Simulation summary

monoclinic zirconia, pair made of an Y atom occupying a Zr lattice site and an Al atom occupying a Zr lattice site, charge -1, spin 1/2, about C1 symmetry, nucleus: Zr with 7 O at 2.03 to 2.35 Å, 2.17 Å from the atom with the most spin
functional: hybrid DFT (HSE06)
remark: this charge is never the stable one; the isotropic part lacks core polarization
Zr-91 spin-dipolar hyperfine constant A_dip (A∥ = A_iso + 2A_dip): -0.83 MHz

ordered Hf0.5Zr0.5O2 (No. 7), pair made of a Si atom occupying a Hf lattice site and a Mg atom occupying a Hf lattice site, polar orthorhombic phase, Hf and Zr in alternate (001) planes, charge -1, spin 1/2, about C1 symmetry, nucleus: Zr with 7 O at 2.10 to 2.22 Å, 2.15 Å from the atom with the most spin
functional: hybrid DFT (HSE06)
remark: this charge is never the stable one; the isotropic part lacks core polarization
Zr-91 spin-dipolar hyperfine constant A_dip (A∥ = A_iso + 2A_dip): -0.53 MHz

ZrSiO4 (I41/amd), N on O's site next to P on Si's site, charge +1, spin 1/2, about Cs symmetry, nucleus: Zr with 7 O at 2.09 to 2.30 Å and 1 N at 2.26 Å, 2.26 Å from the atom with the most spin
functional: DD-PBE0 on HSE06 geometries
remark: the isotropic part lacks core polarization
Zr-91 spin-dipolar hyperfine constant A_dip (A∥ = A_iso + 2A_dip): 0.97 MHz